DFT results

CoAsP in #4 was studied in r²SCAN, where its energy of the nonpolar reference structure relative to the polar phase equals 390 meV per atom. Within r2SCAN+rVV10, MgHgTe2 in #156 is found to have an energy of the nonpolar reference structure relative to the polar phase of 128 meV per atom.